Simulation summary

Within r²SCAN+rVV10, Pd3O4 (Cmmm, #65) is found to have an average DOS within approximately ±0.4 eV of the Fermi level of 0.455 states/eV per atom.